Simulation summary

According to SevenNet-l3i5 (machine-learned potential), ScIn2Te4 (Imma) has an average volume per atom of 35 Å³ per atom.
According to SevenNet-0 (machine-learned potential), VZn7 (Fm-3m) has an isotropic shear modulus μ (Hill approximation) of 20.31 GPa, a Hill Young's modulus EH of 57.13 GPa, a C11 of 131.5 GPa, a C12 of 88.53 GPa, a C13 of 85.40 GPa and a C33 of 133.9 GPa.
According to DFT (PBEsol), ZrTa2SiC4 (R3m) has a near-Fermi-level density of states (DOS, window half-width ≈ 0.2 eV) of 0.205 states/eV per atom.
According to DD-r²SCANH, BaHfAs2O8 (P-3m1) has a calculated minimum direct band gap of 7.583 eV.
According to MACE-MPA-0 (machine-learned potential), AgCuIn2S4 (P1) has a bulk modulus K of 54 GPa.
According to DFT (PBEsol), CaLa2Zn6 (P6/mmm) (+1.5% uniaxial strain along [0001]) has a near-Fermi-level density of states (DOS, window half-width ≈ 0.2 eV) of 0.812 states/eV per atom.
At the MACE-MPA-0 (machine-learned potential) level, Fe2Co3PtNi2 (Pmm2) (remark: without LO-TO splitting) shows a top zone-centre optical mode of 243 1/cm.
At the WC level, In5GaP2As4 (P4mm) shows a near-Fermi-level density of states (DOS, window half-width ≈ 0.4 eV) of 0.486 states/eV per atom.
According to DFT (PBEsol), ZrCu3S4 (P-43m) (-1.5% (001) biaxial strain) has an average volume per atom of 20 Å³ per atom.
According to DFT (r2SCAN), Ni7Pt2 (P-62m) has an enthalpy of formation of 0.1 eV per atom.
According to DFT (r2SCAN), VO2 (Cmcm) (+2.25% biaxial strain in the (001) plane) has an a of 5.736 Å, a cell length b of 8.468 Å, a length of lattice vector c of 5.922 Å, a ρ of 3.830 g/cc, a mean nearest-neighbour (NN) spacing of 1.772 Å and a smallest first-neighbour distance of vanadium of 1.663 Å. Experimentally, unstrained VO2 (P21/c) has a density of 4.65 g/cm³ (specific gravity).
At the DFT (PBEsol) level, Ca2SbI (P3m1) (remark: without LO-TO splitting) shows a top zone-centre optical mode of 212 1/cm.
At the OFR2 level, Mo3Ru4Co (Cmm2) shows a calculated energy gap of 0.0 eV.
According to DFT (PBEsol), LiMnAs (P4/nmm) (cell parameters taken from CrMnAs) has a magnetization M of 0.9 μB/atom.
According to revTPSS, AuVS2 (R-3m) has a near-Fermi-level density of states (DOS, window half-width ≈ 0.2 eV) of 0.466 states/eV per atom and an average Fermi velocity of 3.663 10⁵ m/s.
According to DFT (r2SCAN), AgCuCoSn (Pmmm) has an average volume per atom of 15 Å³ per atom.
According to HSE06+BSE, ZnCuMo2O8 (P-1) (under 16 GPa) has an Eb^exc of the direct-exciton ground state of 2.197 eV.
At the DFT (r2SCAN) level, CuW8 (I4/mmm) shows an average volume per atom of 16 Å³ per atom.
At the r²SCAN+rVV10 level, ordered MgS0.6Te0.4 (Immm) shows an average volume per atom of 21 Å³ per atom.
According to AM05, TiTaNb2W4 (C2/m) has a near-Fermi-level density of states (DOS, window half-width ≈ 0.2 eV) of 0.992 states/eV per atom.
At the MACE-MPA-0 (machine-learned potential) level, Rh2Ga2Ge (P-3m1) shows a minimum optical phonon frequency ω_min at the Γ point (imaginary modes negative) of 102.5 1/cm.
According to DFT (r2SCAN), dizirconium silicide (I4/mcm) has an enthalpy of formation of -0.8 eV per atom. Measurements on it find a formation enthalpy of -50 kcal/mol (CuAl2 type, 298 K).
At the BEEF-vdW level, ordered Sn0.5Ge0.4Si0.1 (Cm) shows a near-Fermi-level density of states (DOS, window half-width ≈ 0.2 eV) of 0.028 states/eV per atom.
According to HLE17, SrNiPdInSi (Pma2) has a near-Fermi-level density of states (DOS, window half-width ≈ 0.4 eV) of 0.541 states/eV per atom.